First-principles data

- Co₅MnO₁₂ (space group No. 12): r2SCAN+U+rVV10 gap slope with pressure -33.2 meV/GPa, computed gap slope with log volume 1.52 eV, log moment slope with log volume 0.20, hydrostatic bulk modulus 45.8 GPa
- NiGa2MoO6 (space group C2/c): r2SCAN+U gap slope with pressure 0.5 meV/GPa, computed gap slope with log volume -0.09 eV, computed least direct gap slope with log volume -0.15 eV, log moment slope with log volume 0.17, hydrostatic bulk modulus 179 GPa
- cobalt oxyhydroxide (CoO₂H) (space group No. 166): r2SCAN+U gap slope with pressure 7.3 meV/GPa, computed gap slope with log volume -1.69 eV, computed least direct gap slope with log volume -1.23 eV, hydrostatic bulk modulus 231 GPa
- nickel phosphorus trisulfide (NiPS₃) (space group No. 148): r2SCAN+rVV10 gap slope with pressure -41.6 meV/GPa, computed gap slope with log volume 1.19 eV, computed least direct gap slope with log volume 1.36 eV, log moment slope with log volume 0.10, hydrostatic bulk modulus 28.6 GPa
- Co2HfSi (space group Cmcm): r2SCAN meta-GGA gap slope with pressure -12.2 meV/GPa, computed gap slope with log volume 2.13 eV, computed least direct gap slope with log volume 2.20 eV, log moment slope with log volume 1.73, hydrostatic bulk modulus 175 GPa
- CrSnVO₆ (space group No. 102): r2SCAN+U gap slope with pressure -9.4 meV/GPa, computed gap slope with log volume 2.03 eV, computed least direct gap slope with log volume 2.03 eV, log moment slope with log volume 0.28, hydrostatic bulk modulus 217 GPa
- C12H10CoN8 (space group P-1): r2SCAN+rVV10 gap slope with pressure -23.7 meV/GPa, computed gap slope with log volume 0.35 eV, computed least direct gap slope with log volume 0.27 eV, log moment slope with log volume -0.01, hydrostatic bulk modulus 14.6 GPa
- barium fluoride phosphate (Ba₅(PO₄)₃F) (space group No. 176): r2SCAN meta-GGA gap slope with pressure 75.9 meV/GPa, computed gap slope with log volume -5.35 eV, computed least direct gap slope with log volume -5.52 eV, hydrostatic bulk modulus 70.5 GPa